DFT results

* ordered Mg0.5Zn0.5Se in P3m1, trigonal, substitutional Sb on the Se site (next to 4 Mg), substituted fraction x = 1/16: GGA-PBE (remark: doubtful: the moment doesn't fit the electron count, so bands are partly filled on this k-mesh) net spin moment of the cell 0.780 μB, largest spin moment on one atom 0.213 μB
* monoclinic HfO2, substitutional F on the O site (4-fold site), 12.5% F substitution: WC net spin moment of the cell 1 μB, largest spin moment on one atom 0.080 μB
* LiBaF3 in Pm-3m, neutral F interstitial, 40-atom cell: revPBE+D3(BJ) net spin moment of the cell 1 μB, largest spin moment on one atom 0.410 μB
* Br4 K2 Pt1 in P4/mmm, tetragonal, neutral vacant Pt site, (001) biaxial strain ε = +2.4% (indexed on the ordered crystal's axes), 28 atoms per cell: GGA-PBE (remark: doubtful) net spin moment of the cell 2 μB, largest spin moment on one atom 0.334 μB
* Ba1 H2 Te2 Ti1 in Pmm2, orthorhombic, neutral vacant H site (2-fold site), (100) biaxial strain ε = +0.75% (indexed on the ordered crystal's axes), 24 atoms per cell: GGA-PBE net spin moment of the cell 0.998 μB, largest spin moment on one atom 0.445 μB
* beta-NaFeO2-type MgSiN2, substitutional O on the N site (site 1 of 2), 12.5% O substitution: RPBE+D3 net spin moment of the cell 1 μB, largest spin moment on one atom 0.230 μB
* zinc-blende AlN, neutral N self-interstitial, 54 atoms per supercell: PBE+D4 net spin moment of the cell 1 μB, largest spin moment on one atom 0.439 μB
* α-Si3N4 in P31c, neutral N vacancy (site 2 of 4), 28-atom cell: GGA-PBE net spin moment of the cell 1 μB, largest spin moment on one atom 0.312 μB
* Mg2 O3 Zn1 in P2/m, monoclinic, substitutional Li on the Zn site, substituted fraction x = 1/8: AM05 (remark: doubtful: the moment doesn't fit the electron count, so bands are partly filled on this k-mesh) net spin moment of the cell 0.869 μB, largest spin moment on one atom 0.074 μB
* As1 Hf1 I1 in P3m1, trigonal, neutral vacant As site, (0001) biaxial strain ε = -1% (indexed on the ordered crystal's axes), 27 atoms per cell: HSE (remark: doubtful) net spin moment of the cell 1 μB
* Y2TaNbO8 in C2, neutral Nb-on-Y antisite (site 2 of 2), 24-atom cell: LDA net spin moment of the cell 1.975 μB, largest spin moment on one atom 0.896 μB
* ordered Mg0.5Zn0.5O in P3m1, trigonal, substitutional N on the O site (next to 1 Mg and 3 Zn), 5.56% N substitution: GGA-PBEsol net spin moment of the cell 1 μB, largest spin moment on one atom 0.464 μB
* Ca1 O3 Sr2 in P-3m1, trigonal, substitutional N on the O site (next to 3 Ca and 3 Sr), in-plane biaxial strain of -2.4%, (0001) orientation (pseudocubic {111}), 1-in-12 substitution: HSE (remark: doubtful) net spin moment of the cell 1 μB
* ordered Cd0.5Zn0.5O in P3m1, trigonal, neutral vacant Cd site, 36 atoms per supercell: r²SCAN net spin moment of the cell 2 μB, largest spin moment on one atom 0.328 μB
* O8 Sn1 Ti3 in Immm, orthorhombic, substitutional N on the O site (site 1 of 3), 12.5% N substitution: LAK net spin moment of the cell 1 μB, largest spin moment on one atom 0.610 μB
* Lu1 O7 Sc1 Si2 in C2, monoclinic, substitutional F on the O site (site 3 of 4), substituted fraction x = 1/21: GGA-PBE net spin moment of the cell 0.988 μB, largest spin moment on one atom 0.332 μB
* In5As2Sb3 in Cm, neutral Sb vacancy (site 1 of 3), 30-atom cell: GGA-PBE (remark: doubtful) net spin moment of the cell 0.068 μB, largest spin moment on one atom 0.006 μB
* ordered Sn0.5Si0.5C in P3m1, trigonal, substitutional Al on the Sn site (site 1 of 3), substituted fraction x = 1/9: mBJ (remark: doubtful) net spin moment of the cell 0.250 μB, largest spin moment on one atom 0.042 μB
* ZnGa2S4, Cu substituting for Zn in a sheet, 1 in 4: GGA-PBEsol (remark: doubtful: the moment doesn't fit the electron count, so bands are partly filled on this k-mesh) net spin moment of the cell 0.778 μB, largest spin moment on one atom 0.260 μB
* Cl1 Li1 in P3m1, trigonal, substitutional Se on the Cl site, substituted fraction x = 1/18: GGA-PBE net spin moment of the cell 0.999 μB, largest spin moment on one atom 0.490 μB
* half-Heusler TaRuSb, neutral Ta self-interstitial, 24 atoms per supercell: r²SCAN (remark: doubtful: the moment doesn't fit the electron count, so bands are partly filled on this k-mesh) net spin moment of the cell 1.222 μB, largest spin moment on one atom 0.396 μB
* Be3 Cd1 S1 Se3 in R3m, rhombohedral, substitutional Sb on the S site, substituted fraction x = 1/4: GGA-PBEsol (remark: doubtful) net spin moment of the cell 0.490 μB, largest spin moment on one atom 0.068 μB
* Br1 I1 Ni1 in R3m, rhombohedral, substitutional Te on the I site, substituted fraction x = 1/8: LDA (remark: doubtful: the moment doesn't fit the electron count, so bands are partly filled on this k-mesh) net spin moment of the cell 0.780 μB, largest spin moment on one atom 1.163 μB
* Li8 O6 Sn1 in R-3, rhombohedral, substitutional Pb on the Li site (3-fold site), 12.5% Pb substitution: GGA-PBE net spin moment of the cell 1 μB, largest spin moment on one atom 0.394 μB
* C6 Si5 Sn1 in Cm, monoclinic, neutral vacant C site (site 5 of 6), 24 atoms per supercell: GGA-PBEsol (remark: doubtful) net spin moment of the cell 0.179 μB, largest spin moment on one atom 0.032 μB
* spinel MgCr2O4, substitutional Mn on the Cr site, 12.5% Mn substitution: GGA-PBEsol (remark: not the ground state) net spin moment of the cell 25 μB, largest spin moment on one atom 3.700 μB
* ordered Sn0.5GeSi1.5N4 in Pm, monoclinic, neutral vacant N site (site 8 of 8), 28 atoms per supercell: LDA (remark: doubtful) net spin moment of the cell 0.106 μB, largest spin moment on one atom 0.048 μB
* Al3 As1 P1 Sb1 in P3m1, trigonal, substitutional S on the P site, substituted fraction x = 1/4: LDA (remark: doubtful) net spin moment of the cell 0.421 μB, largest spin moment on one atom 0.013 μB
* ordered Na0.5Li1.5S in Fd-3m, cubic, neutral S self-interstitial, 24 atoms per supercell: GGA-PBEsol net spin moment of the cell 1.957 μB, largest spin moment on one atom 0.330 μB
* MgCdZnO3 in Imm2, Cu substituting for Cd, 1 in 5: PBE+D3(BJ) net spin moment of the cell 1 μB, largest spin moment on one atom 0.709 μB
* ordered In0.5Al0.5N in I-42d, tetragonal, substitutional Pb on the In site, ε_biaxial = +1.2%, strain plane (001) in the ordered-cell basis, doping level 1/8: GGA-PBEsol (remark: doubtful) net spin moment of the cell 0.107 μB, largest spin moment on one atom 0.017 μB
* ordered Ga0.25Al0.75N in Pm, monoclinic, substitutional O on the N site (site 2 of 4), substituted fraction x = 1/16: GGA-PBEsol (remark: doubtful: the moment doesn't fit the electron count, so bands are partly filled on this k-mesh) net spin moment of the cell 0.531 μB, largest spin moment on one atom 0.060 μB